DFT results

orthorhombic RbNiAlF6 in Imma, orthorhombic | PBE+U | lattice constant a 7.112 Å | lattice constant b 7.209 Å | lattice constant c 10.10 Å
LaRu3Pb2 in P6/mmm, at 1.5 GPa | GGA-PBEsol | lattice constant a 5.777 Å | lattice constant c 4.216 Å | density 11.67 g/cm³ | mean distance to the nearest neighbour 2.796 Å | shortest distance from Ru to its first shell of neighbours 2.688 Å | longest distance from Ru to its first shell of neighbours 2.889 Å
orthorhombic HfWO5 in Pmm2, orthorhombic | r²SCAN | lattice constant a 3.847 Å | lattice constant b 13.21 Å | lattice constant c 3.885 Å | density 7.442 g/cm³ | mean distance to the nearest neighbour 1.884 Å | shortest distance from O to its first shell of neighbours 1.766 Å
cubic NaLaSn2O6 in Fm-3m, cubic, P = 10 GPa | r²SCAN | lattice constant a 7.929 Å | density 6.599 g/cm³ | mean distance to the nearest neighbour 2.147 Å | shortest distance from Na to its first shell of neighbours 2.803 Å | longest distance from Na to its first shell of neighbours 2.803 Å | change in volume -4.916 %